{"formula": "methylated amorphous SiO2 with 2.8 × 10¹⁴ Si-CH3/cm² and 1.4 × 10¹⁴ OH/cm² (SiOCH model)", "case": "(1,3-cyclohexadiene)(p-cymene)ruthenium adsorbed on a full inhibitor layer of bis(dimethylamino)dimethylsilane (bound by SiMe2(NMe2)2 + H* → SiC4H12N* + C2H7N; 0.7 per nm²), 1.45 nm² cell", "xc": "transition-state theory on HSE06-D3(BJ)//r²SCAN+rVV10", "remark": "not checked against measurements; one patch of a glass that a learned potential made; the slab may have a lower form; with estimated vibrations", "Arrhenius activation energy of molecular desorption at 250 °C [eV]": 0.82, "log10 of the molecular desorption rate constant in s⁻¹ at 150 °C": 9.1, "log10 of the molecular desorption rate constant in s⁻¹ at 250 °C": 11.0, "log10 of the molecular desorption rate constant in s⁻¹ at 350 °C": 12.2}
{"formula": "CH3C(C)CH on Mo(110)", "xc": "RPBE//rev-vdW-DF2", "remark": "the same calculation in rev-vdW-DF2 missed its lab check", "E_f (vs. CH4(g), H2(g)) [eV]": 3.79}